DFT results

## Cd(NO₃)₂·4H₂O (Fdd2)
r2SCAN+rVV10 results
electron density of states mass: 17 m_e
effective density of conduction states at 300 K: 1.8e+21 per cm³
distance to the next conduction band: 0.00 eV
hole mass: 25 m_e
hole density of states mass: 16 m_e
effective density of valence states at 300 K: 1.6e+21 per cm³

## K₄CuNp₃O₁₂ (I4/mmm)
DFT-r2SCAN results
electron density of states mass: 4.2 m_e
effective density of conduction states at 300 K: 2.2e+20 per cm³
distance to the next conduction band of its spin: 0.91 eV
distance to the conduction bottom of the other spin: 0.73 eV
hole density of states mass: 18 m_e
effective density of valence states at 300 K: 2e+21 per cm³

## Mg₂TaNi₃Bi₃ (Cc)
DFT-r2SCAN results
electron density of states mass: 1.8 m_e
effective density of conduction states at 300 K: 6e+19 per cm³
distance to the next conduction band: 0.06 eV
hole mass: 0.60 m_e
hole density of states mass: 0.98 m_e
effective density of valence states at 300 K: 2.4e+19 per cm³

## Cs₂NaCrBr₆ (P3̄m1)
r2SCAN+U+rVV10 results
electron density of states mass: 6.4 m_e
effective density of conduction states at 300 K: 4e+20 per cm³
distance to the next conduction band of its spin: 0.08 eV
hole mass: 1.8 m_e
hole density of states mass: 1.8 m_e
effective density of valence states at 300 K: 5.9e+19 per cm³